Computed values

threefold-coordinated Si atom bonded to two N and one O, close to the Si$_2$N$_2$O/Si(001) interface, 3.4 Å into the amorphous Si2N2O from interface 2, total charge +1, reaction: Si-H + H on an anion → bare Si + H2 / HISS + transition-state theory with a kT/h prefactor (remark: one path at one site in one model; the bonds that change differ from those named; the reactants have a lower arrangement; not checked against measurements) / log10 of the ZPE-corrected forward rate constant in s⁻¹ at 125 °C: 6.3 / log10 of the ZPE-corrected forward rate constant in s⁻¹ at 400 °C: 9.2
amorphous Ta2O5 with 4.7 OH per nm², reaction C5H7O2* + H2 → Hacac + H* at a full inhibitor layer of acetylacetone (enol) (bound by Hacac + OH* → C5H7O2* + H2O; 3.1 per nm²), 1.27 nm² cell / r2SCAN+rVV10 (remark: one patch of a glass that a learned potential made; the slab has a lower form) / zero-point vibrational energy (ZPVE) correction to the transition-state energy vs separated reactants: 0.13 eV
gaseous SF3, name: sulfur trifluoride / CCSD(T)//ωB97X-D3(BJ) (remark: not checked against measurements) / ionisation energy (vertical): 11.17 eV / electron affinity at the fixed neutral geometry: 2.19 eV / vertical detachment energy (VDE) of the anion: 3.50 eV
isolated neutral B–Cl atom pair, collision: head-on, energy: CM frame, electronic state: lowest found / scalar-relativistic ωB97M-V (remark: not checked against measurements) / r$_{min}$ at 1 eV: 1.239 angstrom / r$_{min}$ at 3 eV: 1.197 angstrom / r$_{min}$ at 10 eV: 1.095 angstrom / r$_{min}$ at 30 eV: 0.940 angstrom / r$_{min}$ at 100 eV: 0.705 angstrom / r$_{min}$ at 300 eV: 0.4698 angstrom